Calculated properties

Within transition-state theory on HSE06-D3(BJ)//r2SCAN+rVV10, the reaction O-H* + YCp3 → O-Y(C5H5)2* + CpH (first ligand exchange) on bixbyite Y2O3(111) ALD starting surface with 3.1 bridging hydroxyls (OH) per nm² (A = 1.94 nm² per surface cell) (remark: r2SCAN+rVV10 missed its lab check on barriers; a higher saddle may lie on the way) is found to have a log10 of the rate constant in s⁻¹ from the adsorbed state at 100 °C of 3.9, a log10 of the rate constant in s⁻¹ from the adsorbed state at 200 °C of 5.8, a log10 of the rate constant in s⁻¹ from the adsorbed state at 300 °C of 7.1 and a log10 of the rate constant in s⁻¹ from the adsorbed state at 400 °C of 8.0.
Within transition-state theory on rev-vdW-DF2//r2SCAN+rVV10, the reaction N-H* + BCl3 → N-BCl2* + HCl (first ligand exchange) on TiN(111) where the next N layer is entirely NH (A = 0.93 nm² per surface cell) (remark: r2SCAN+rVV10 missed its lab check on barriers) is found to have a log10 of the rate constant in s⁻¹ from the adsorbed state at 300 °C of 7.5 and a log10 of the rate constant in s⁻¹ from the adsorbed state at 400 °C of 8.4.
Within transition-state theory on r2SCAN+rVV10, the reaction SiHCl3(g) → SiCl3* + H* (dissociative adsorption) at two top atoms that face each other across a trough (bare Si and bare Si) on Si(110) with H termination away from the reaction site (A = 1.25 nm² per surface cell) (remark: this method missed its lab check on barriers) is found to have a log10 of the rate constant in s⁻¹ from the adsorbed state at 800 °C of 11.7.
Within transition-state theory on HSE06-D3(BJ)//r2SCAN+rVV10 with a ωB97M-V cluster correction, the etch step (*Ge)GeF3 + *Ge-F → *Ge + *Ge + GeF4(g) (GeF4 leaving, with a neighbour's F; once the site has reacted with 2 F2) on fluorine-terminated germanium (110) with one Ge-F bond per top-layer atom (simulation cell of 1.36 nm²) (remark: r2SCAN+rVV10 missed its lab check on barriers) is found to have a log10(k/s⁻¹) for barrier crossing at 25 °C of -6.0, a log10(k/s⁻¹) for barrier crossing at 250 °C of 2.1 and a log10(k/s⁻¹) for barrier crossing at 600 °C of 6.4.
The reaction N-H* + SnMe4 → N-SnMe3* + CH4 (first ligand exchange) on β-Si3N4(0001) with 6.0 NH2 and 6.0 NH per nm² (1.50 nm² cell) was studied in transition-state theory on HSE06-D3(BJ)//r2SCAN+rVV10 with a CCSD(T) cluster correction (remark: r2SCAN+rVV10 missed its lab check on barriers), where its log10 of the rate constant (s⁻¹) for reaction from the adsorbed state at 100 °C equals -14.5, its log10 of the rate constant (s⁻¹) for reaction from the adsorbed state at 200 °C equals -9.0, its log10 of the rate constant (s⁻¹) for reaction from the adsorbed state at 300 °C equals -5.5 and its log10 of the rate constant (s⁻¹) for reaction from the adsorbed state at 400 °C equals -3.0.
The reaction O-Co(EtCp)* + H2O → O-Co(OH)* + EtCpH (co-reactant's ligand exchange; following O-H* + Co(EtCp)2 → O-Co(EtCp)* + EtCpH; the grafted Co is bonded to one O and one OH of the surface) on α-cristobalite SiO2(101) with 4.9 single silanols per nm² (1.63 nm² cell) was studied in transition-state theory on r2SCAN+rVV10 (remark: this method missed its lab check on barriers; a spin crossing wasn't calculated; its electronic state is in doubt; the products lie above the transition state), where its log10 of the rate constant in s⁻¹ from the adsorbed state at 100 °C equals 2.1, its log10 of the rate constant in s⁻¹ from the adsorbed state at 200 °C equals 4.5, its log10 of the rate constant in s⁻¹ from the adsorbed state at 300 °C equals 6.1 and its log10 of the rate constant in s⁻¹ from the adsorbed state at 400 °C equals 7.2.
The reaction I* + H* → HI(g) (recombinative desorption) at two bonded surface atoms (Ge-I and Sn-H) on Ge(110) with H termination away from the reaction site (A = 1.36 nm² per surface cell) was studied in transition-state theory on rev-vdW-DF2//r2SCAN+rVV10 (remark: r2SCAN+rVV10 missed its lab check on barriers; the products lie above the transition state), where its log10 of the rate constant in s⁻¹ at 300 °C equals 2.1, its log10 of the rate constant in s⁻¹ at 400 °C equals 3.7 and its log10 of the rate constant in s⁻¹ at 500 °C equals 4.9.
Within transition-state theory on HSE06-D3(BJ)//r2SCAN+rVV10, the reaction NH3 → NH2* + H* (dissociative adsorption) on adsorbate-free rutile TiO2(110) (A = 1.15 nm² per surface cell) (remark: r2SCAN+rVV10 missed its lab check on barriers; sensitive to the slab's thickness) is found to have a log10 of the rate constant in s⁻¹ from the adsorbed state at 100 °C of 3.5, a log10 of the rate constant in s⁻¹ from the adsorbed state at 200 °C of 5.3, a log10 of the rate constant in s⁻¹ from the adsorbed state at 300 °C of 6.5 and a log10 of the rate constant in s⁻¹ from the adsorbed state at 400 °C of 7.4.
Within transition-state theory on r2SCAN+rVV10, the reaction CH3* + H* → CH4(g) (recombinative desorption) at two bonded surface atoms (Ga-CH3 and Bi-H) on otherwise clean GaAs(110) surface (A = 1.35 nm² per surface cell) (remark: this method missed its lab check on barriers) is found to have a log10 of the rate constant in s⁻¹ at 400 °C of 6.3, a log10 of the rate constant in s⁻¹ at 550 °C of 7.5 and a log10 of the rate constant in s⁻¹ at 700 °C of 8.3.
The reaction O-AlMe(OiPr)* + O3 → O-AlMe(OCMe2-OOOH)* (oxidant's insertion; following O-H* + AlMe2(OiPr) → O-AlMe(OiPr)* + CH4; the grafted Al is bonded to one O and one OH of the surface) on hydroxylated α-Al2O3(0001), with 15.3 bridging OH per nm² (1.37 nm² cell) was studied in transition-state theory on r2SCAN+rVV10 (remark: not checked against measurements; a barrierless path may exist; a higher saddle may lie on the way; a lower path may exist; a spin crossing wasn't calculated; an electron probably moves on adsorption; its electronic state is in doubt; one determinant describes ozone poorly; the surface has already gained unpaired spins), where its log10 of the rate constant in s⁻¹ from the adsorbed state at 100 °C equals 1.7, its log10 of the rate constant in s⁻¹ from the adsorbed state at 200 °C equals 4.1, its log10 of the rate constant in s⁻¹ from the adsorbed state at 300 °C equals 5.6 and its log10 of the rate constant in s⁻¹ from the adsorbed state at 400 °C equals 6.7.
The reaction O-ZnMe* + H2O → O-Zn(OH)* + CH4 (co-reactant's ligand exchange; following O-H* + ZnMe2 → O-ZnMe* + CH4; the grafted Zn is bonded to one O and one OH of the surface) on bixbyite In2O3(111) ALD starting surface with 3.4 bridging hydroxyls (OH) per nm² (A = 1.78 nm² per surface cell) was studied in transition-state theory on RPBE//r2SCAN+rVV10 (remark: r2SCAN+rVV10 missed its lab check on barriers), where its log10 of the rate constant in s⁻¹ from the adsorbed state at 400 °C equals 1.1.
The reaction OH* → O* + H* (decomposition of an adsorbed fragment; the group's H moves to a surface N atom that is three or more bonds from its site, and its O atom bonds to a surface In atom that is two bonds from its site) at two bonded surface atoms (In-OH and N-H) on otherwise clean InN(11-20) surface (A = 1.40 nm² per surface cell) was studied in transition-state theory on RPBE//r2SCAN+rVV10 (remark: r2SCAN+rVV10 missed its lab check on barriers; the reference surface relaxed to a lower form), where its log10 of the rate constant in s⁻¹ at 400 °C equals 6.8, its log10 of the rate constant in s⁻¹ at 550 °C equals 7.8 and its log10 of the rate constant in s⁻¹ at 700 °C equals 8.5.